DFT results

1. HfAl2O5 (amorphous), one H2O molecule, static geometry at the minimum-energy site of one simulation cell, centre 2.27 Å from the closest atom of the guest-free glass, closest contact H···O = 1.44 Å: r2SCAN+rVV10 (remark: a learned potential made the glass; for the intact gas, which may also react with the glass) 7th highest harmonic normal-mode frequency of the gas species with the glass network fixed 530 cm⁻¹, 8th highest harmonic normal-mode frequency of the gas species with the glass network fixed 370 cm⁻¹, 9th highest harmonic normal-mode frequency of the gas species with the glass network fixed 250 cm⁻¹
2. random bcc Mo0.667Re0.333 alloy: r²SCAN average Bader charge of Mo 0.26 e, average Bader charge of Re -0.52 e
3. reaction H2* + Cl* → HCl* + H* on Si/Ti-terminated C54-TiSi2(131) (axes a < b < c): harmonic transition-state theory on optB88-vdW//rev-vdW-DF2 (remark: the same calculation in rev-vdW-DF2 missed its lab check on barriers; freeing the products takes more than this barrier; a reactant or product has no intact minimum) log10 k_fwd (s⁻¹ per site, unit coverages) at 200 °C -4.9, log10 k_fwd (s⁻¹ per site, unit coverages) at 300 °C -2.0, log10 k_fwd (s⁻¹ per site, unit coverages) at 400 °C -0.1
4. CHC(CF3)O on Rh(211): r2SCAN+rVV10//rev-vdW-DF2 (remark: the same calculation in rev-vdW-DF2 missed its lab check; the slab's lower magnetic state isn't used) ΔE_form (ref. CH4(g), H2O(g), HF(g), H2(g)) 4.72 eV
5. HfSiO4 (space group I41/amd), Si on Hf's site, charge 0: r²SCAN (remark: such values missed their lab check) initial-state O 1s BE shift vs. pristine bulk (2-atom average, 1.8 Å from defect center, 3rd highest value of 3 site types there) 0.63 eV, oxygen 1s initial-state chemical shift in binding energy, referenced to the perfect lattice, for the atom with the 2nd highest value among 3 distinct kinds lying 1.8 Å from the centre of the defect 0.71 eV, oxygen 1s initial-state core-level shift (CLS) in binding energy with respect to the pristine crystal, for the one atom with the highest value among 3 inequivalent types 1.8 Å from the center of the defect 0.95 eV, defect-induced change in the 1s binding energy of one oxygen atom 1.9 Å from the center of the defect (initial-state model, relative to the perfect crystal) 0.62 eV, defect-induced change in the 1s binding energy of one oxygen atom 2.4 Å from the center of the defect (initial-state model, relative to the perfect crystal) -0.50 eV, average change in oxygen 1s binding energy from its perfect-crystal value for 2 atoms 3.0 Å from the defect center (initial-state approximation) -0.94 eV
6. gas-phase ion-pair dissociation e⁻ + MoH(CO)3 → Mo(CO)3⁺ + H⁻ + e⁻: ωB97M-V//ωB97X-D3(BJ) (remark: not checked against measurements) thermochemical reaction threshold ΔE(0 K) 8.81 eV
7. AlH(Me-amd) on Cu(111), Me-amd: N,N'-dimethylacetamidinate: rev-vdW-DF2 total net Bader charge summed over the adsorbate atoms 0.67 e, adsorption-induced work function change at a coverage of one adsorbate per 0.9 nm² -1.53 eV, harmonic ν_max of the adsorbate 3052 cm⁻¹
8. thermal Al3Ta ALD with the precursor Ta(CH3O)5 pulsed before the co-reactant AlH3(N(CH3)3) on aluminum-terminated Al3Ta(110), doses: 10 Pa for 2 s then 100 Pa for 10 s, with 5 s purges: a mean-field microkinetic model on rev-vdW-DF2 (worse than guessing on published processes) (remark: this model missed its lab check; the model has no sink for the precursor's carbon, so any that stays limits growth; some by-products' volatility is assumed; saturation is unsure, as dense layers rebuild the surface; by-products leave only because the model's crowding weakens their binding; the cycles deposit an excess of the co-reactant's metal, with solid Al2O3 favoured; the co-reactant alone keeps depositing its own metal) net growth per cycle of aluminum at a deposition temperature of 300 °C 65000 atoms/nm², net growth per cycle of tantalum at a deposition temperature of 300 °C 0.00 atoms/nm²
9. gaseous SiHFBrI, name: bromofluoroiodosilane: r2SCAN-D4//ωB97X-D3(BJ) (remark: this method's mean absolute error is over its lab check's limit) ionization energy without geometry relaxation 9.90 eV
10. gas-phase reaction Ge(iBu)4 → GeH(iBu)3 + Me2C=CH2: transition-state theory on ωB97M(2)//PBE0-D3(BJ) (remark: not checked against measurements) log10[k∞(200 °C)/s⁻¹] -25.7, log10[k∞(300 °C)/s⁻¹] -18.7, log10[k∞(400 °C)/s⁻¹] -13.8
11. gas-phase reaction e + ZrF2Cl → ZrFCl + F⁺ + 2e: CCSD(T)//ωB97X-D3(BJ) (remark: not checked against measurements) thermochemical reaction threshold ΔE(0 K) 24.28 eV
12. amorphous In-Ga-Zn oxide (In:Ga:Zn = 1:4:1), Ga atom (bonded to 4 O; 3.60 Å from the defect) at an O vacancy (charge 0; the missing O was bonded to 3 Ga; nearest metals Ga at 1.4 Å, Ga at 1.6 Å, Ga at 2.1 Å, Ga at 2.8 Å and Ga at 3.4 Å): r²SCAN (remark: not checked against measurements; a learned potential made the glass; with the core hole its sign may differ) initial-state ΔBE(Ga 1s) vs. the Ga mean in the defect-free film 0.47 eV, initial-state ΔBE(Ga 1s) vs. the same atom without the defect -0.04 eV